Simulation summary

With GGA-PBEsol, we obtain for GaZn4Au (space group P4/mmm, No. 123) a lowest q = 0 optical phonon frequency ν_opt (minus sign if imaginary) of 59.90 cm⁻¹. Calculations on Ca6SeTe5 (space group C2/m) with SOGGA11-X yield a calculated max. energy gap near EF of 4.163 eV and a calculated ε(lowest unoccupied) − ε(highest occupied) of 4.163 eV. Calculations on a neutral C vacancy (next to 6 V) in VNbC (space group P3m1, No. 156) (36-atom supercell, elemental reference states) with SevenNet-l3i5 (machine-learned potential) yield an E_form of 2.27 eV. With GGA-PBEsol, we obtain for Cu2Ni3 (space group R-3m, No. 166) a volume per atom of 10.7 Å³/atom. Calculations on a neutral C vacancy (site 4 of 7) in Sn2Si6C7Ge (space group Cm, No. 8) (periodic cell with 32 atoms) with HSE yield a density of states within about 0.4 eV of the Fermi energy of 0.086 states/eV per atom. Calculations on ZrVS4 (space group Pc) with GGA-PBEsol yield a density of states within about 0.4 eV of the Fermi energy of 0.314 states/eV per atom, a spin polarisation of the electronic states near the Fermi level of 78.98 % and a maximum local spin moment of 1.020 μ_B. Calculations on a neutral Te vacancy (next to 2 Ba and 4 Sr) in SrBaTe2 (space group P4/mmm, No. 123) (32-atom supercell, elemental reference states) with GGA-PBEsol yield an E_form of 4.02 eV. Calculations on a neutral F interstitial in ZnNbF6 (space group R-3) (32-atom cell) with r²SCAN (remark: doubtful: the average over energy may be far from the value at the Fermi level itself, and can even change the other way) yield a density of states within about 0.4 eV of the Fermi energy of 0.803 states/eV per atom. With r²SCAN, we obtain for Pd2Ba4TeS (space group Imma, No. 74) a volume per atom of 37.1 Å³/atom. Calculations on Sn2Si5C4Ge3 (space group Cm, No. 8) with GGA-PBEsol yield a lattice parameter a of 11.83 Å, a b-axis length of 3.434 Å, a c lattice constant of 10.90 Å and a lattice parameter β (conventional cell) of 95.76 deg. Calculations on SnSc8SiGe2S4 (space group C2/m, No. 12) with r²SCAN yield an E_f of -1.44 eV atom⁻¹. With HSEsol+SOC, we obtain for the (110) face of Al4Ru5Nb (space group P4/mmm, No. 123) (6.4 Å thick) (remark: doubtful: it includes the strain energy of another functional's geometry) an E_surf of 2.78 J m⁻². With r²SCAN, we obtain for the (11-20) face of Ag2AuPt (space group R-3m, No. 166) (8.4 Å thick) a WF of 4.47 eV. With HSE, we obtain for the (110) surface of Cs2GeBr6 (space group Fm-3m) (15.1 Å film) an ionisation energy of 7.15 eV. With mBEEF, we obtain for a neutral In vacancy in In2Ni6N (space group Fm-3m, No. 225) (36-atom supercell, elemental reference states) (remark: doubtful: it includes the strain energy of another functional's geometry) an E_form of 2.17 eV. With r²SCAN, we obtain for neutral N in an interstitial position in Cr2La2C3 (space group C2/m, No. 12) (periodic cell with 28 atoms) a maximum change in position of a host atom of 0.169 Å. With LDA, we obtain for Ga3Co2Mn (space group P4/mmm, No. 123) a calculated energy band gap of 0.00 eV. With optB88-vdW, we obtain for a neutral Zn vacancy (next to 3 Se and 1 Te) in Zn3Se2Te (space group C222, No. 21) (24-atom supercell, elemental reference states) (remark: doubtful: it includes the strain energy of another functional's geometry) an E_form of 2.62 eV. Calculations on a 2D sheet of ZrTeS4 (space group C2/m, No. 12) (3 ML) with rVV10 yield a calculated energy band gap of 1.01 eV. With HSE06+BSE, we obtain for BaSiS3 (space group C2/m) an Eb^exc of the direct-exciton ground state of 0.607 eV, a reflectivity at 589 nm of 16.31 % and a refractive index at a wavelength of 589 nm of 2.355. With r²SCAN+rVV10, we obtain for a neutral S self-interstitial in SnTl2MgS4 (space group I-42m, No. 121) (periodic cell with 32 atoms) a calculated max. energy gap near EF of 1.271 eV and a calculated ε(lowest unoccupied) − ε(highest occupied) of 1.271 eV. With r²SCAN, we obtain for a neutral Pd-on-Pt antisite (next to 4 Pd and 8 Pt) in Pt6PdNi (space group P4/mmm) (32-atom cell, from the pure elements) (remark: doubtful: the cells may be in different spin or electronic states, so their differences needn't come from the stated change) an E_form of -0.20 eV. Calculations on the (001) face of VZnO3 (space group P-1, No. 2) (10.0 Å thick) with HSE yield a total magnetic moment per atom of 0.20 μB/atom. With r²SCAN, we obtain for BaPb2SrO4 (space group Cmmm) (remark: doubtful) a hole effective mass (harmonic mean over directions) of 0.180 m_0. Calculations on the (0001) face of ScNa3Br6 (space group P-31c, No. 163) (19.4 Å thick) with GGA-PBEsol yield a mean nearest-neighbour (NN) spacing of 2.732 Å, a vertical distance between the film's topmost and bottommost nuclei of 16.43 Å and a minimum nearest-neighbour distance of 2.565 Å. With rev-vdW-DF2, we obtain for SrCa2Au3 (space group P4/mmm) a calculated energy band gap of 0.00 eV. With B3PW91, we obtain for AlIn3Sc4N8 (space group Pm, No. 6) a calculated max. energy gap near EF of 2.636 eV and a calculated ε(lowest unoccupied) − ε(highest occupied) of 2.636 eV. With r²SCAN, we obtain for CoIr2Mn (space group P4/mmm, No. 123) (remark: doubtful) a lattice parameter a of 3.869 Å and a c lattice constant of 3.553 Å. Calculations on Au2Ag7 (space group P-62m) with HSE yield a density of states within about 0.4 eV of the Fermi energy of 0.232 states/eV per atom. With HSEsol, we obtain for the (110) surface of AuAgSb (space group F-43m) (9.1 Å film) (remark: doubtful) a density of states within about 0.2 eV of the Fermi energy of 0.308 states/eV per atom. With AM05, we obtain for Ni4Ir4Zr3Hf (space group Cm, No. 8) a density of states within about 0.4 eV of the Fermi energy of 0.771 states/eV per atom. Calculations on Na substituting for Ca in Ba2CaTaO6 (space group C2/m) (1 in 4) with HSE (remark: doubtful: the cells may differ in a second way, such as a distortion that only some of them made, so their differences needn't come from the stated change) yield a density of states within about 0.4 eV of the Fermi energy of 0.520 states/eV per atom.